Computed values

[r²SCAN] delafossite CuRhO2 [R-3m, no. 166]: ρ = 7.04 g/cm^3, formation energy ΔE_cp relative to the most competing phases = -33 meV per atom, cohesive energy E_c = 4.54 eV per atom
[r²SCAN] ScHS [P-6m2, no. 187]: ρ = 3.47 g/cm^3, formation energy ΔE_cp relative to the most competing phases = -62 meV per atom, cohesive energy E_c = 4.67 eV per atom
[r²SCAN] wurtzite ZnS: ρ = 4.13 g/cm^3, formation energy ΔE_cp relative to the most competing phases = -597 meV per atom, cohesive energy E_c = 3.19 eV per atom; vs experimental value: density = 4.09 g/cm³ (wurtzite 2H, X-ray density); ZnS (phase not stated): cohesive energy = 3.18 eV per atom (bulk 3D crystal)
[r2SCAN+rVV10] Ni2TaTe2 [Pnma, no. 62]: ρ = 9.30 g/cm^3, formation energy ΔE_cp relative to the most competing phases = 3 meV per atom, cohesive energy E_c = 5.02 eV per atom, DOS(E_F) = 0.47 per eV per atom
[r2SCAN+rVV10] KCrTe [P4/nmm, no. 129]: ρ = 4.20 g/cm^3, formation energy ΔE_cp relative to the most competing phases = 141 meV per atom, cohesive energy E_c = 3.01 eV per atom
[PBE] HgTiO3 [R3c]: ρ = 8.22 g/cm^3, formation energy ΔE_cp relative to the most competing phases = 114 meV per atom, cohesive energy E_c = 4.81 eV per atom
[r2SCAN+U] LiLa2MoO6 [P21/c, no. 14]: ρ = 6.27 g/cm^3, formation energy ΔE_cp relative to the most competing phases = -4 meV per atom
[r2SCAN+U] Ba2CrO3 [Immm, no. 71]: ρ = 5.97 g/cm^3, formation energy ΔE_cp relative to the most competing phases = 4 meV per atom
[r²SCAN] Nb2Ni3Be12Ga2 [R-3m, no. 166]: ρ = 5.28 g/cm^3, formation energy ΔE_cp relative to the most competing phases = 41 meV per atom, cohesive energy E_c = 4.38 eV per atom, DOS(E_F) = 0.35 per eV per atom
[r²SCAN] RbBiF6 [Fm-3m, no. 225]: ρ = 3.08 g/cm^3, formation energy ΔE_cp relative to the most competing phases = 34 meV per atom, cohesive energy E_c = 3.37 eV per atom
[r2SCAN+U] Cs2Fe2U3O13 [R-3m, no. 166]: ρ = 5.95 g/cm^3
[PBE] CaMgSn [Pnma, no. 62]: ρ = 3.71 g/cm^3, formation energy ΔE_cp relative to the most competing phases = -103 meV per atom, cohesive energy E_c = 2.75 eV per atom, DOS(E_F) = 0.12 per eV per atom
[r2SCAN+U] KCo4O5 [C2/m, no. 12]: ρ = 5.51 g/cm^3
[r²SCAN] Li5Tl [F-43m]: ρ = 3.57 g/cm^3, cohesive energy E_c = 1.76 eV per atom, DOS(E_F) = 0.34 per eV per atom
[r²SCAN] NaCu3HfS4 [P-43m, no. 215]: ρ = 4.59 g/cm^3, cohesive energy E_c = 4.35 eV per atom
[r2SCAN+rVV10] BaAg2SnTe4 [I222]: ρ = 6.09 g/cm^3, formation energy ΔE_cp relative to the most competing phases = 32 meV per atom, cohesive energy E_c = 3.39 eV per atom, DOS(E_F) = 0.03 per eV per atom